La4AgFeO8 (space group Cmmm); PBE+U; a-axis length: 5.715 Å; b-axis lattice constant: 12.56 Å; c lattice constant: 5.915 Å